Simulation summary

DFT (r2SCAN) run on trigonal SnYSrSb3 in P-3m1, #164 finished: crystal density = 5.65 g cm⁻³, formation energy with respect to competing phases = 30 meV/atom, cohesive energy of the solid = 3.65 eV per atom, total density of states (TDOS) at EF = 0.21 per eV per atom